We ran MS-PBEl on Fe4Sb4SeS3 [P1] (remark: doubtful: it includes the strain energy of another functional's geometry) and found that its mixing enthalpy with respect to P21/c FeSbSe and P21/c FeSbS is 6.853 meV atom⁻¹.